Computed values

- O interstitial in amorphous InGaZnO4 (cooling rate 3 K/ps), Fermi level at the conduction band minimum, against ½O2: DFT-r2SCAN (remark: a learned potential made the glass; not checked against measurements, and a related check on crystals missed) root-mean-square deviation of the formation energy from its site average, charge -2 0.32 eV
- α-quartz SiO2 in P3221, Al on Si's site next to a vacancy of O, net spin 1 μB at charge 0 and 0 μB at charge -1: HISS (remark: one charge is never the lowest (negative U)) mass-weighted atomic displacement between the relaxed 0 and -1 charge states 2.87 amu^½ Å, maximum displacement of any atom between the q = 0 and q = -1 geometries 0.38 angstrom
- Si36O75H6 model of amorphous SiO2 with a 1:6 OH-to-Si ratio, reaction Si-OH + H2S → Si-SH + H2O of one molecule with one Si-OH bond, at one 1.62 Å bond picked as typical, with the attacked Si bonded to 4 O, and the leaving O to 1 H and 1 Si at an angle of 114° to the bond: PBE0-D3(BJ) on r2SCAN+rVV10 geometries (remark: the glass is a bond-switching model; the highest of 2 saddles) calculated Eg(Γ) at the transition state 5.79 eV
- hydrogen-terminated silicon (110) surface (one H per topmost atom) after uptake of 2.4 HCl per square nanometer, recoil ejection of H from the surface, kick along the outward normal to the H atom, which has 1 H-Si bond to the surface and is outermost, 1.25 nm² cell at 0 K: r2SCAN+rVV10 on r2SCAN geometries (remark: the same calculation in r2SCAN missed its lab check on differences between elements' cohesive energies) energy required to fully detach neutral H without re-optimisation of any atomic positions 3.73 eV
- clean Rh(111) surface, S atom (bonded to H and C, and to 2 Rh of the surface) of intact adsorbed MeSH, coverage 1.01 per nm²: r2SCAN on r2SCAN+rVV10 geometries (remark: at best metastable, as a reacted form is lower) Bader effective charge of sulfur in the ground state 0.07 e, q_Bader(S) with the core hole (hole charge included) -0.17 e, ΔN_Bader of the adsorbate (core-hole state minus ground state, overestimates charge transfer) 0.84
- clean Pd(111) surface, recoil ejection of Pd from the surface, kick along the outward normal to the Pd atom, which has 9 Pd-Pd bonds to the surface and is outermost, 0.79 nm² cell at 0 K: r2SCAN molecular dynamics (remark: this method missed its lab check on differences between elements' cohesive energies; r2SCAN probably overstates the slab's magnetism) threshold energy for recoil ejection 5.49 eV, threshold recoil energy as a multiple of the removal energy without relaxation 1.05
- gallium mononitride (GaN), Al_Ga–P_N complex, net spin 1 μB at charge +1 and 0 μB at charge 0: DFT-HSE06 (remark: the pair isn't bound at some charges; such values missed their lab check) effective harmonic phonon energy of the q = +1 potential energy curve in the +1/0 configuration coordinate diagram 34 meV, E_rel (q = 0, from the q = +1 geometry) 0.46 eV, Huang–Rhys factor S for relaxation in charge state 0 from the geometry of charge state +1 9.2, effective harmonic phonon energy of the q = 0 potential energy curve in the +1/0 configuration coordinate diagram 41 meV, emission FWHM at 0 K for electron capture in charge state +1 0.39 eV
- saddle point for the gas-phase W(NH2)3Cl2 + NH3 → W(NH2)4Cl + HCl protonolysis reaction, doublet path: ωB97X-D3(BJ) interatomic distance R(W-Cl) of the cleaving bond 3.76 angstrom, Mayer bond order of the scissile tungsten–chlorine bond 0.10, interatomic distance R(H-N) of the cleaving bond 1.39 angstrom, Mayer bond order of the scissile hydrogen–nitrogen bond 0.33, forming W–N bond length 2.06 angstrom, Mayer bond order between the bond-forming W and N atoms 0.85